Fe (space group Im3̄m, cubic) (in tension along [100], other stresses relaxed) was studied in GGA-PBEsol, where its transverse strain (perpendicular to the load and to [010], at 15% tensile strain) equals -4.9 %, its transverse strain (perpendicular to the load and to [010], at 16.2% tensile strain) equals -5.3 %, its transverse strain (perpendicular to the load and to [010], at 17.5% tensile strain) equals -5.7 %, its transverse strain (perpendicular to the load and to [010], at 18.6% tensile strain) equals -6.0 %, its transverse strain (perpendicular to the load and to [010], at 20% tensile strain) equals -6.5 % and its transverse strain (perpendicular to the load and to [010], at 22.5% tensile strain) equals -7.3 %.
Within HSE06 on r²SCAN+rVV10 geometries, TiO₂ (anatase, 12 f.u.) with 2 of the Ti sites occupied by Ga and 1 of the O sites vacant (lowest arrangement found, stress-free) (remark: the same calculation in r2SCAN+rVV10 missed its lab check; these methods wrongly put other TiO2 phases below rutile) is found to have an energy relative to the rutile phase of -103.4 meV per formula unit.